{"formula": "otherwise H-passivated Si(001)-2×1 surface", "case": "reaction SiCl3* + H* → SiCl2* + HCl(g) (elimination from an adsorbed fragment; the group's Cl leaves with the other site's H, and its Si atom bonds to that site) at the two atoms of one dimer (Si-SiCl3 and Si-H), 2.36 nm² cell", "xc": "r²SCAN+rVV10", "length of the new Si-Si bond in the product [Å]": 2.31}
{"formula": "the reaction Al(CH3)2ClF* + RuF4* → Ru(CH3)F4* + Al(CH3)ClF* on Al-terminated RuAl(100)", "xc": "harmonic transition-state theory on rev-vdW-DF2", "remark": "this method missed its lab check on barriers; the barrier may be too low, as DFT didn't follow the whole path", "log10 of the forward rate constant in s⁻¹ (200 °C, per site at unit coverages)": 1.0, "log10 of the forward rate constant in s⁻¹ (300 °C, per site at unit coverages)": 2.7, "log10 of the forward rate constant in s⁻¹ (400 °C, per site at unit coverages)": 4.0, "log10 of the backward rate constant in s⁻¹ (300 °C, per site at unit coverages)": 5.3}
{"formula": "the aqueous cleavage of the Ge-H bond of Ge(GeH3)(OH)2-H (a cluster model of germanium) by HF2⁻", "case": "3 further explicit waters, etchant at 1 mol/L, associative path", "xc": "LC-ωPBE-D3(BJ)/SMD//B3LYP-D4", "remark": "this method missed its lab check; ωB97M-V's barriers for Ge and SiGe are far above those from measured etch rates", "Gibbs energy barrier at 25 °C (largest rise from the reactants or any minimum reached first) [kJ/mol]": 122.4, "log10 of the Eyring rate per bond in s⁻¹ (25 °C, 1 mol/L of etchant)": -8.6}
{"formula": "Hf(NEtMe)4 adsorbed on Ru(0001), with a full layer of H in fcc hollows", "case": "coverage 0.63 per nm², intact", "xc": "r²SCAN+rVV10", "remark": "not checked against measurements; at best metastable, as a reacted form is lower in r2SCAN+rVV10", "adsorption energy (negative if bound) [eV]": -1.17}
{"formula": "quartz (silica)", "sg": "P3_221", "case": "silicon-site copper (Cu_Si), charge -2, spin 1/2, about C2 symmetry, nucleus: O with 2 Si at 1.61 to 1.65 Å, 4.4 Å from the atom with the most spin, mean of 2 alike", "xc": "HSE06", "principal ¹⁷O hyperfine value (smallest in size) [MHz]": -0.10, "principal ¹⁷O hyperfine value (middle in size) [MHz]": -0.15, "principal ¹⁷O hyperfine value (largest in size) [MHz]": -1.54, "core-polarization part of the isotropic ¹⁷O hyperfine coupling [MHz]": 0.28}
{"formula": "elementary step Al(CH3)2ClF* + * → Al(CH3)ClF* + CH3* on Al-terminated Al3Ta(110)", "xc": "optB88-vdW//rev-vdW-DF2", "remark": "the same calculation in rev-vdW-DF2 missed its lab check", "activation barrier from the adsorbed reactant [eV]": 0.95}
{"formula": "an extra La atom in organosilicate glass (SiCOH) with one methyl group to each Si", "case": "charge +2, Fermi level at mid-gap, mean over cells' lowest sites", "xc": "r2SCAN", "remark": "not checked against measurements; the glass is a bond-switching model", "solution energy (against bulk La) [eV]": 1.04, "solution energy (against a free La atom) [eV]": -2.89}
{"formula": "reaction Zn(C2H5)(acac)* → Zn(acac)* + C2H5* on Mo(110)", "case": "acac: acetylacetonate", "xc": "harmonic transition-state theory on optB88-vdW//rev-vdW-DF2", "remark": "the same calculation in rev-vdW-DF2 missed its lab check on barriers; a reactant or product has no intact minimum", "log10 of the forward rate constant in s⁻¹ (200 °C)": 6.9, "log10 of the forward rate constant in s⁻¹ (300 °C)": 7.6, "log10 of the forward rate constant in s⁻¹ (400 °C)": 8.2, "log10 of the reaction probability per collision from the gas (300 °C)": 0.0}
{"formula": "sinoite (disilicon dinitride oxide)", "case": "interstitial hydrogen atom (H_i), charge -1", "xc": "r2SCAN", "remark": "such values missed their lab check", "initial-state N 1s binding-energy shift from the perfect crystal (one atom 3.5 Å from the defect's centre, the 3rd highest in value of 3 sorts there) [eV]": -1.47, "initial-state N 1s binding-energy shift from the perfect crystal (one atom 3.5 Å from the defect's centre, the 2nd highest in value of 3 sorts there) [eV]": -0.49, "initial-state N 1s binding-energy shift from the perfect crystal (one atom 3.5 Å from the defect's centre, the highest in value of 3 sorts there) [eV]": -0.43, "initial-state N 1s binding-energy shift from the perfect crystal (one atom 4.4 Å from the defect's centre) [eV]": -0.83}
{"formula": "clean (111) facet of Cu", "case": "reaction HfCp(NMe2)3 → C11H22HfN3* + H* (by C-H scission; HfCp(NMe2)3 = (cyclopentadienyl)tris(dimethylamido)hafnium) at a full inhibitor layer of ethanethiol (bound by EtSH → C2H5S* + ½ H2; 6.1 per nm²), less one molecule per cell,, 1.48 nm² cell, gas at 10 Pa", "xc": "transition-state theory on rev-vdW-DF2//r²SCAN+rVV10", "remark": "not checked against measurements; a product has no bond to the surface, and might desorb; the inhibitors move aside, over an unknown barrier; with estimated vibrations", "log10 of the reverse rate constant in s⁻¹ (250 °C)": 6.0}
{"formula": "the gas-phase dissociative ionization e⁻ + ZnEt2(NHMe2) → ZnEt(NHMe2) + C2H5⁺ + 2 e⁻", "xc": "B2GP-PLYP-D3(BJ)//ωB97X-D3(BJ)", "remark": "not checked against measurements", "thermochemical threshold energy at 0 K [eV]": 10.94}
{"formula": "C2/m CuAl(010)/C2/m CuAl(010) interface containing 7.4 × 10¹⁴ Cl atoms/cm²", "case": "listed from the bottom up, close-packed rows parallel", "xc": "LAK + Landauer transport", "remark": "the same calculation in r2SCAN missed its lab check on sharp joins of pure metals; an idealized interface; a lower structure may exist", "specific resistance [fΩ m²]": 26.3, "mean electron reflection probability [%]": 94.3, "Landauer conductance per area [×10¹⁵ S/m²]": 0.03588}